* amorphous InGaZnO4 of low density (5.53 g/cm³), O atom (bonded to 1 In, 1 Ga and 2 Zn; 3.54 Å from the defect) at interstitial H (charge -1; as a hydroxyl; nearest metals Zn at 2.6 Å, In at 2.8 Å, Ga at 2.9 Å, Ga at 2.9 Å and In at 3.1 Å): LAK on r2SCAN geometries (remark: such values missed their lab check; a learned potential made the glass; it may ionize in a larger cell; metals trap two of the electrons, and in HSE06 such forms are almost never as stable as charge +1) ¹⁷O quadrupole coupling constant (C_Q) 3.20 MHz
* the reaction SiFN(CH3)2* → N(CH3)2* + SiF* on Ru/Si-terminated CsCl-type RuSi(110): harmonic transition-state theory on RPBE//rev-vdW-DF2 decadic logarithm of the forward rate coefficient in s⁻¹ at 200 °C 2.8, decadic logarithm of the forward rate coefficient in s⁻¹ at 300 °C 4.6, decadic logarithm of the forward rate coefficient in s⁻¹ at 400 °C 5.9, log10 of the reverse rate constant in s⁻¹ at 300 °C, per site at unit coverages 12.1
* single Fe adatom on freestanding graphene with a divacancy passivated by 4 H atoms, one per edge atom: HSE06+rVV10 on r2SCAN+rVV10 geometries (remark: not checked against measurements) energy barrier for passing through the monolayer from the landing site 0.72 eV, through-sheet diffusion barrier from the deepest site 0.72 eV
* a free-standing (101) film of 8 cation layers cut from polar orthorhombic (Pca21) ZrO2, polar axis c, with 1 NH3 taken up on each face per 37 Å² cell: r2SCAN+rVV10 (remark: not checked against measurements; it may have no barrier to the lower form; only metastable) ⟨q_Bader⟩ of cations in cation layer 7 (numbered from the surface that P points to) 2.68 e, ⟨q_Bader⟩ of cations in cation layer 8 (numbered from the surface that P points to) 2.63 e
* 1L-GeS in the SnS-type phase, uniform polarization reversal at fixed lattice, s is the path length over all atoms: r2SCAN+rVV10 (remark: not checked against measurements) polar shift of the metal sublattice along the armchair (AC) direction at s = 0.22 Å 0.57 Å, polar shift of the metal sublattice along the armchair (AC) direction at s = 0.44 Å 0.43 Å, polar shift of the metal sublattice along the armchair (AC) direction at s = 0.69 Å 0.25 Å, polar shift of the metal sublattice along the armchair (AC) direction at s = 1.14 Å 0.01 Å, polar shift of the metal sublattice along the armchair (AC) direction at s = 1.49 Å 0.00 Å
* layered hexagonal phase of AlN with a boron cation fraction of 8.33%, constrained to stay flat, σ = 0, single SQS configuration, Al44B4N48: DFT (LDA) (remark: not checked against measurements) cell length a 3.193 Å, c lattice parameter 4.232 Å
* pseudomorphic Al0.25Ga0.75As on GaAs(001), model's 12 Al atoms bonded to four As in the Al0.25Ga0.75As in a stack: PBEsol on HSE06 geometries (remark: atoms' shifts narrowly missed their lab check; one small model of the interface; the alloy is an ordered stand-in; the frozen core made Al's shifts 12% off in test molecules) site-averaged Al 2p XPS binding energy shift from the mean peak position inside the Al0.25Ga0.75As (initial-state approximation) 0.00 eV, lowest initial-state Al 2p BE shift with respect to the average line position in the Al0.25Ga0.75As interior 0.00 eV, maximum initial-state Al 2p binding energy with the mean line inside the Al0.25Ga0.75As taken as zero 0.00 eV
* gaseous TeOBr, name: bromooxotellurium: ωB97X-D3(BJ) Hirshfeld charge on Te 0.47 e, Hirshfeld charge on O -0.35 e, Hirshfeld charge on Br -0.12 e, Hirshfeld spin population on the Te atom 0.56, Hirshfeld spin population on the O atom 0.39, Hirshfeld spin population on the Br atom 0.05
* gaseous AsH2(OEt), name: ethoxyarsine: binary-encounter-Bethe (BEB) theory on Hartree-Fock orbitals with an ωB97M-V threshold (remark: not checked against measurements) maximum total ionisation cross section by electron impact 11.0 Å², peak position of the electron-impact ionization cross section 74 eV
* AlMe2Cl adsorbed on fluorinated anatase TiO2(101), with 5.2 terminal F and 5.2 bridging F per nm², molecularly adsorbed at 0.86 per nm²: rev-vdW-DF2//r2SCAN+rVV10 (remark: not checked against measurements; counts from the monomer, though the vapour can be largely dimers; a bond of the surface opens) adsorption energy (negative if bound) -0.64 eV
* gas-phase dissociative ionization e⁻ + MoCl2(OMe) → MoCl(OMe)⁺ + Cl + 2 e⁻: CCSD(T)//ωB97X-D3(BJ) (remark: not checked against measurements) thermochemical onset at 0 K 11.55 eV
* a-InGaZnO (In:Ga:Zn = 1:1:2), O atom (bonded to 1 In, 1 Ga and 2 Zn; 3.54 Å from the defect) at interstitial H (charge -1; as H on metal; nearest metals Zn at 1.7 Å, In at 1.9 Å, Zn at 3.2 Å, Ga at 3.3 Å and Ga at 3.3 Å): HSE06 on r2SCAN geometries (remark: such values missed their lab check; a learned potential made the glass; usually not the lowest form at this charge) ¹⁷O quadrupole coupling constant (C_Q) 3.03 MHz
* amorphous Si3N4 surface terminated with 4.3 NH2 and 4.3 NH per nm², etch step (*N)3Si(NH2) + HF(g) → (*N)2SiF(NH2) + *NH (HF breaking the Si-N back bond), Si site with initial Si-N bond lengths of 1.73, 1.73, 1.79 and 1.79 Å, cleavage of the 1.79 Å bond, 1.16 nm² surface cell: HSE06-D3(BJ)//r2SCAN+rVV10 (remark: not checked against measurements; one patch of a glass that a learned potential made; one site of one small amorphous model; the surface is metastable, as it has a lower form) initial-state adsorption energy E_ad (negative for binding) -0.72 eV, reaction energy from separated reactants to product at the most favorable site found -1.98 eV
* amorphous SiO2 with 4.1×10¹⁴ OH/cm², reaction [C4H12NSi]* + Mo(C6H6)2 → [C4H12NSi]Mo(C6H6)* + C6H6 at a full inhibitor layer of bis(dimethylamino)dimethylsilane (bound by SiMe2(NMe2)2 + H* → SiC4H12N* + C2H7N; 2.1 per nm²), 1.45 nm² surface unit cell: r2SCAN+rVV10 (remark: not checked against measurements; from a constrained structure, not a true saddle; one patch of a glass that a learned potential made; the slab has a lower form) activation barrier relative to the adsorbed state 1.82 eV
* lithium aluminide [Fd-3m], V_Li-V_Al divacancy: RPBE (remark: the same calculation in r2SCAN missed its lab check on diffusion in compounds; its lowest form is 2 × Li vacancy plus Li on Al's site; a lower path may exist) activation energy for migration 1.08 eV, activation energy for migration, measured from the lowest-lying metastable configuration on the path 0.86 eV, saddle-point energy relative to the unreconstructed defect 0.71 eV
* MoCl2* → MoCl* + Cl* on the Mo/Si-terminated (110) surface of tetragonal MoSi2: RPBE//rev-vdW-DF2 activation energy (E_a) relative to the adsorbed reactant state 0.67 eV